Calculated properties

PBEsol ΔSCF on r²SCAN geometries run on 4H-SiC (P63mc), Ga on Si's site next to P on C's site, 4H polytype, charge 0, on the C site with 4 Si at 1.89 Å and the Si site with 4 C at 1.89 to 1.90 Å, atom: P with 3 Si at 2.12 to 2.13 Å and 1 Ga at 2.20 Å, part of the defect (remark: such values missed their lab check, which had only other elements) finished: P 2p core-level binding energy shift relative to substitutional P on the Si site in charge state +1 = -3.60 eV
HSE06 on r²SCAN geometries run on Ge-doped BP (F-43m, 6.25% of P sites substituted, 2.7×10²¹ cm⁻³), neutral dopants arranged periodically, fixed undoped r2SCAN cell, without spin-orbit interaction (remark: not checked against measurements) finished: energy shift upon doping of the lowest component of the split valence band maximum = -1.311 eV, spectral weight of the lowest sublevel of the split valence band edge = 9 %, doping-induced shift of the second-lowest sublevel of the split valence band edge = 0.419 eV, spectral weight of the second-lowest sublevel of the split valence band edge = 89 %
r²SCAN+rVV10 run on amorphous GeSe2, reaction Se-Se + HCl → Se-Cl + H-Se of one molecule with one Se-Se bond, at one 2.34 Å bond picked for a low transition state and for a low product, with the attacked Se bonded to 1 Se and 1 Ge, and the leaving Se to 1 Se and 1 Ge at an angle of 101° to the bond, with the molecule beside it, before it reacts (remark: a learned potential made the glass) finished: distance between the attacked and leaving Se atoms = 2.35 Å, interatomic distance from the attacked Se center to the Cl of the reacting molecule = 3.67 Å, internuclear distance r from the transferred H to the Cl of the attacking molecule = 1.32 Å, distance of the transferred hydrogen atom from the leaving selenium atom = 5.24 Å
r²SCAN+rVV10 run on hydroxylated (0001) surface of α-Al2O3 at a bridging OH coverage of 15.3 nm⁻², band of the antisymmetric Al-O stretch of OH bonded to two Al (one mode per cell) at the reacting site after the step Ru(chd)(CO)3 → Ru(chd)(CO)2* + CO (chd = 1,3-cyclohexadiene), cell area 1.4 nm² (remark: such values missed their lab check in r2SCAN+rVV10; the product may have lower forms; less sure, as it couples to atoms that were held) finished: harmonic vibrational frequency = 584 cm⁻¹
PBEsol ΔSCF on r²SCAN geometries run on cadmium telluride, (Va_Cd + Va_Cd) complex, charge -2, atom: Te with 1 Te at 2.81 Å and 2 Cd at 2.89 Å, 2.1 Å from the defect (remark: such values missed their lab check, which had only other elements; less sure, as charge may have moved towards the hole) finished: Te 3d core-level shift relative to the perfect crystal = -0.02 eV
LAK on r²SCAN geometries run on amorphous In-Ga-Zn oxide (In:Ga:Zn = 2:3:1), O atom (bonded to 2 In and 1 Ga; 2.71 Å from the defect) at an O vacancy holding two H (charge 0; as two H on metals; the missing O was bonded to 1 In and 2 Ga; nearest metals In at 1.9 Å, Ga at 2.0 Å, Ga at 2.5 Å, Ga at 3.2 Å and Ga at 3.6 Å) (remark: such values missed their lab check; a learned potential made the glass; includes a lasting rearrangement of the glass) finished: ¹⁷O NMR quadrupolar coupling parameter C_Q = 4.00 MHz
r2SCAN run on cubic lanthanum oxide, Nb_La defect, 24d site, 6-fold O coordination, mean distance 2.45 Å (remark: the spin is unsure) finished: unpaired-spin count for q = +2 = 0.0, unpaired-spin count for q = +1 = 1, unpaired-spin count for q = 0 = 0.0, unpaired-spin count for q = -1 = 1, unpaired-spin count for q = -2 = 2, Nb local moment for q = +1 (PAW sphere) = 0.70 μB
HSE06 run on gallium arsenide, Au_Ga defect, spin magnetic moments of 1 and 0 μB in charge states -1 and -2, respectively (remark: such values missed their lab check) finished: reorganization energy in charge state -1, from the optimized geometry of charge state -2 = 0.12 eV, Huang-Rhys parameter for charge state -1, from the relaxed geometry of charge state -2 = 9.0, ħΩ (charge -1, -1/-2 configuration coordinate) = 12 meV, reorganization energy in charge state -2, from the optimized geometry of charge state -1 = 0.12 eV, Huang-Rhys parameter for charge state -2, from the relaxed geometry of charge state -1 = 9.2, ħΩ (charge -2, -1/-2 configuration coordinate) = 12 meV
HSE06 run on Si on Hf's site near the interface of monoclinic HfO2(001) on amorphous SiO2, in monoclinic HfO2, 1.3 Å from interface 1, at a 7-O coordinated site (remark: one site in one model; a metastable level; this method missed its lab check; includes rebonding) finished: vertical level above the valence band of monoclinic HfO2, charge -1 to 0 = 2.21 eV, structural relaxation energy after vertical charging, q = -1 to q = 0 = 3.26 eV, ΔQ between the relaxed geometries of charge states 0 and -1 = 8.7 amu^½ Å
ωB97M-V/C-PCM//B3LYP-D4 run on cleavage by aqueous HF2⁻ of the Si–O bond in the PSG cluster model SiF3-OPO(OH)2, plus 3 explicit H2O, etchant conc. 1 M, proceeding associatively (remark: this method missed its lab check) finished: reactant-complex free energy at 25 °C, referenced to the free reactants = -15.7 kJ/mol
RPBE//rev-vdW-DF2 run on NH3-covered Ir(100), surface cell area 1.19 nm² finished: average adsorption energy per adsorbate at a coverage of 0.8 nm⁻² (negative if bound) = -0.86 eV, average adsorption energy per adsorbate at a coverage of 3.4 nm⁻² (negative if bound) = -0.62 eV, average adsorption energy per adsorbate at a coverage of 5.0 nm⁻² (negative if bound) = -0.39 eV, average adsorption energy per adsorbate at a coverage of 6.7 nm⁻² (negative if bound) = -0.19 eV
rev-vdW-DF2 on r²SCAN+rVV10 geometries run on amorphous SnO2, one He atom, at one cell's lowest site, centred 2.7 Å from the nearest atom of the undisturbed glass, closest contact He to O 2.71 Å (remark: not checked against measurements; a learned potential made the glass) finished: ΔE_sol (free gas → dissolved state, negative if exothermic) = -0.02 eV